First-principles data

We ran PBE0-D3(BJ)//ωB97X-D3(BJ) on the gas-phase reaction Ru(C2H5)Cp(CO) + SiH(OSiH3)3 → RuH(Si(OSiH3)3)(C2H5)Cp(CO) (second reactant: a molecular model of a hydride; surface modeled: silica) (remark: not checked against measurements; the bond is only partly broken in the product) and found that its enthalpy change of the reaction at 298 K is -117.1 kJ/mol.